* free-standing (001) slab of monoclinic (P21/c) ZrO2 with 6 cation layers, 2×1 cell, bare, doped with 2 Lu for Zr and 1 O vacancy per 54 Å² cell, dopants in the middle layers: r2SCAN+rVV10 (remark: not checked against measurements; the doped film is only metastable; the k-mesh can miss a band edge; 4f levels left out) ionization energy of the surface with the higher vacuum level 8.15 eV, ionization energy (IE) on the side with the lower vacuum energy 8.06 eV, higher-vacuum-level-side electron affinity 4.09 eV, electron affinity Eea of the termination with the lower vacuum energy 4.00 eV, calculated band gap (counting any surface states) 4.06 eV
* free-standing (001) slab of monoclinic (P21/c) Hf0.5Zr0.5O2 with 6 cation layers, Hf and Zr in alternate planes, 2×1 cell, bare, doped with 1 Ce for Hf per 53 Å² cell, dopants in the second cation layer at the face with the lower vacuum level before doping: one-shot HSE06 on r2SCAN+rVV10 orbitals and geometries (remark: not checked against measurements; the k-mesh can miss a band edge) ionization energy of the face with the higher pre-doping vacuum level 8.59 eV, IE on the side of the slab with the lower vacuum level before doping 8.10 eV, electron affinity at the face with the higher vacuum level before doping 3.99 eV, EA, face with the lower undoped vacuum level 3.51 eV, calculated band gap (counting any surface states) 4.59 eV